Q: What does harmonic transition-state theory on r2SCAN+rVV10//rev-vdW-DF2 give for Al(iPr-amd)(C2H5)* → Al(C2H5)* + iPr-amd* on Al/Ni-terminated NiAl(110) (iPr-amd: N,N'-diisopropylacetamidinate) (remark: the same calculation in rev-vdW-DF2 missed its lab check on barriers)?
A: The log10(k1/s⁻¹), forward step, T = 200 °C is 1.2, the log10(k1/s⁻¹), forward step, T = 300 °C is 3.2, the log10(k1/s⁻¹), forward step, T = 400 °C is 4.6 and the 300 °C reverse rate constant per site at unit coverages, log10(k/s⁻¹) is 5.6.

Q: What does ωB97X-D3(BJ) give for the gas-phase oxidative addition RhCp(CO) + CH3CH2I → Rh(C2H5)CpI(CO)?
A: The C–I distance in the product (broken bond) is 3.28 Å, the C–I Mayer bond order in the product (broken bond) is 0.00, the r(Rh–C) for the bond formed in the product is 2.09 Å, the Mayer bond order between the newly bonded Rh and C atoms in the product is 0.91, the r(Rh–I) for the bond formed in the product is 2.61 Å and the Mayer bond order between the newly bonded Rh and I atoms in the product is 0.93.

Task: estimate the LDA result for the ZrSe2/ZrSe2 bilayer in AbC CbA registry with the top layer rotated in plane by 180° (layers pressed together at 4 GPa, registry given from bottom to top, anions as capital letters) (remark: not checked against measurements).
Answer: enthalpy difference ΔH with respect to the AbC AcB stacking order 192.28 meV per unit cell and perpendicular distance between facing atomic planes of neighbouring layers 3.071 Å

Task: estimate the RPBE//rev-vdW-DF2 result for the splitting of surface-bound SiCl into adsorbed chlorine and silicon atoms on Mo(111) (remark: no saddle was found on the path).
Answer: peak energy of the proposed reaction pathway with respect to the adsorbed reactant 0.00 eV

Task: estimate the HSE06 result for the As_La defect in A-type La2O3 (remark: a further charge may be stable).
Answer: highest stable defect charge state 2 e and lowest value of q among the stable charge states 0.00 e

Q: What does r2SCAN + SOC + Boltzmann transport with a constant mean free path give for Lu2Cu2In (space group P4/mbm) (DFT-r2SCAN optimised crystal structure) (remark: not checked against measurements)?
A: The transverse ordinary magnetoresistance Δρ/ρ0 (three-axis mean, B × mean free path = 100 T·nm) is 3.9 %, the transverse ordinary magnetoresistance Δρ/ρ0 (three-axis mean, B × mean free path = 1000 T·nm) is 58 %, the orbital Δρ/ρ (B ∥ I, three-axis average, Bℓ = 100 T nm) is 0.96 % and the orbital Δρ/ρ (B ∥ I, three-axis average, Bℓ = 1000 T nm) is 15 %.

Task: estimate the HSE06 result for a substitutional vanadium impurity at the Zr site in m-ZrO2 (remark: this method missed its lab check).
Answer: highest stable defect charge state 1 e and lowest value of q among the stable charge states -2 e

Task: estimate the r2SCAN result for an In atom (bonded to 5 O; 3.48 Å from the defect) at an O vacancy holding one H (charge +1; as H on metal; the missing O was bonded to 4 Zn; nearest metals Zn at 1.8 Å, Zn at 1.8 Å, Zn at 2.4 Å, Zn at 2.9 Å and Zn at 3.1 Å) in amorphous ternary oxide containing indium and zinc in a mole ratio of 1 to 5 (remark: such values missed their lab check, which had only other elements; a learned potential made the glass).
Answer: ¹¹⁵In quadrupolar coupling constant C_Q -228 MHz and asymmetry parameter of the nuclear quadrupole interaction 0.37